Computed values

According to r2SCAN on HSE06 geometries, the Cu(Hf) defect in monoclinic HfO₂ (charge -2, spin 1/2, about C1 symmetry, nucleus: Hf with 7 O at 2.01 to 2.27 Å, 3.6 Å from the atom with the most spin) (remark: hardly checked against measurements for such a metal; the isotropic part lacks core polarization) has an A_iso(¹⁷⁷Hf) of 9.26 MHz and an axial part (A∥ − A_iso)/2 of the ¹⁷⁷Hf hyperfine tensor of 0.72 MHz.